Simulation summary

DFT (r2SCAN) run on ZrMnAu4 (P4/mmm) finished: Fermi-level DOS projected onto Zr 4d orbitals (per eV per Zr atom) = 1.08, Fermi-level DOS projected onto Mn 3d orbitals (per eV per Mn atom) = 0.16, Fermi-level DOS projected onto Au 5d orbitals (per eV per Au atom) = 0.065
DFT (r2SCAN) run on Np-Rh-Ir compound Np2Rh3Ir3 (Pmmm) finished: Fermi-level DOS projected onto Np 6d orbitals (per eV per Np atom) = 0.32, Fermi-level DOS projected onto Np 5f orbitals (per eV per Np atom) = 1.15, Fermi-level DOS projected onto Rh 4d orbitals (per eV per Rh atom) = 0.61, Fermi-level DOS projected onto Ir 5d orbitals (per eV per Ir atom) = 0.61
DFT (r2SCAN) run on La-Ir-Sn compound La5Ir4Sn10 (P4/mbm) finished: Fermi-level DOS projected onto La 5d orbitals (per eV per La atom) = 0.53, Fermi-level DOS projected onto La 4f orbitals (per eV per La atom) = 0.098, Fermi-level DOS projected onto Ir 5d orbitals (per eV per Ir atom) = 0.46, Fermi-level DOS projected onto Sn 5s orbitals (per eV per Sn atom) = 0.035, Fermi-level DOS projected onto Sn 5p orbitals (per eV per Sn atom) = 0.29
DFT (r2SCAN) run on Sc5Ge3C (P63/mcm) finished: Fermi-level DOS projected onto Sc 3d orbitals (per eV per Sc atom) = 0.71, Fermi-level DOS projected onto Ge 4s orbitals (per eV per Ge atom) = 0.007, Fermi-level DOS projected onto Ge 4p orbitals (per eV per Ge atom) = 0.45, Fermi-level DOS projected onto C 2p orbitals (per eV per C atom) = 0.43
DFT (r2SCAN) run on strontium palladium scandium selenide SrPdScSe3 (Cmcm) finished: Fermi-level DOS projected onto Sr 4d orbitals (per eV per Sr atom) = 0.12, Fermi-level DOS projected onto Pd 4d orbitals (per eV per Pd atom) = 1.17, Fermi-level DOS projected onto Sc 3d orbitals (per eV per Sc atom) = 0.22, Fermi-level DOS projected onto Se 4p orbitals (per eV per Se atom) = 0.53
DFT (r2SCAN) run on HfZrZn2Ga (Amm2) finished: Fermi-level DOS projected onto Hf 5d orbitals (per eV per Hf atom) = 0.73, Fermi-level DOS projected onto Zr 4d orbitals (per eV per Zr atom) = 0.79, Fermi-level DOS projected onto Zn 3d orbitals (per eV per Zn atom) = 0.017, Fermi-level DOS projected onto Ga 4s orbitals (per eV per Ga atom) = 0.008, Fermi-level DOS projected onto Ga 4p orbitals (per eV per Ga atom) = 0.17
DFT (r2SCAN) run on Hf7B6C3 (Cmmm) finished: Fermi-level DOS projected onto Hf 5d orbitals (per eV per Hf atom) = 0.32, Fermi-level DOS projected onto B 2p orbitals (per eV per B atom) = 0.061, Fermi-level DOS projected onto C 2p orbitals (per eV per C atom) = 0.11
DFT (r2SCAN) run on Nb4AlB (P4/mcc) finished: Fermi-level DOS projected onto Nb 4d orbitals (per eV per Nb atom) = 0.68, Fermi-level DOS projected onto Al 3p orbitals (per eV per Al atom) = 0.13, Fermi-level DOS projected onto B 2p orbitals (per eV per B atom) = 0.14
DFT (r2SCAN) run on Ba-Sr-Au compound Ba2Sr2Au (P4/mmm) finished: Fermi-level DOS projected onto Ba 5d orbitals (per eV per Ba atom) = 1.15, Fermi-level DOS projected onto Sr 4d orbitals (per eV per Sr atom) = 0.54, Fermi-level DOS projected onto Au 5d orbitals (per eV per Au atom) = 0.028
DFT (r2SCAN) run on Y2GaSnGe (Pmmn) finished: Fermi-level DOS projected onto Y 4d orbitals (per eV per Y atom) = 0.65, Fermi-level DOS projected onto Ga 4s orbitals (per eV per Ga atom) = 0.026, Fermi-level DOS projected onto Ga 4p orbitals (per eV per Ga atom) = 0.29, Fermi-level DOS projected onto Sn 5s orbitals (per eV per Sn atom) = 0.050, Fermi-level DOS projected onto Sn 5p orbitals (per eV per Sn atom) = 0.19, Fermi-level DOS projected onto Ge 4s orbitals (per eV per Ge atom) = 0.025
DFT (r2SCAN) run on Sr2AgIn6 (C2/m) finished: Fermi-level DOS projected onto Sr 4d orbitals (per eV per Sr atom) = 0.35, Fermi-level DOS projected onto Ag 4d orbitals (per eV per Ag atom) = 0.066, Fermi-level DOS projected onto In 5s orbitals (per eV per In atom) = 0.067, Fermi-level DOS projected onto In 5p orbitals (per eV per In atom) = 0.29
DFT (r2SCAN) run on Fe2CoPdN (P4/mmm) finished: Fermi-level DOS projected onto Fe 3d orbitals (per eV per Fe atom) = 0.78, Fermi-level DOS projected onto Co 3d orbitals (per eV per Co atom) = 0.54, Fermi-level DOS projected onto Pd 4d orbitals (per eV per Pd atom) = 0.22, Fermi-level DOS projected onto N 2p orbitals (per eV per N atom) = 0.15